monoclinic Sr8Pd2Ga (#8)
functional: DFT (r2SCAN)
states at the Fermi level per eV per atom of its element (Sr 4d): 0.45
states at the Fermi level per eV per atom of its element (Pd 4d): 0.049
states at the Fermi level per eV per atom of its element (Ga 4s): 0.017
states at the Fermi level per eV per atom of its element (Ga 4p): 0.85

trigonal Pd2GaAl2 (#164)
functional: DFT (r2SCAN)
states at the Fermi level per eV per atom of its element (Pd 4d): 0.14
states at the Fermi level per eV per atom of its element (Ga 4s): 0.047
states at the Fermi level per eV per atom of its element (Ga 4p): 0.24
states at the Fermi level per eV per atom of its element (Al 3p): 0.20

La6RhBi2 (P-62m)
functional: r²SCAN+rVV10
states at the Fermi level per eV per atom of its element (La 5d): 0.94
states at the Fermi level per eV per atom of its element (La 4f): 0.083
states at the Fermi level per eV per atom of its element (Rh 4d): 0.24
states at the Fermi level per eV per atom of its element (Bi 6s): 0.014
states at the Fermi level per eV per atom of its element (Bi 6p): 0.11

SrBiRhO6 (P-31c)
functional: DFT (r2SCAN)
states at the Fermi level per eV per atom of its element (Sr 4d): 0.040
states at the Fermi level per eV per atom of its element (Bi 6s): 0.030
states at the Fermi level per eV per atom of its element (Bi 6p): 0.035
states at the Fermi level per eV per atom of its element (Rh 4d): 1.12
states at the Fermi level per eV per atom of its element (O 2p): 0.20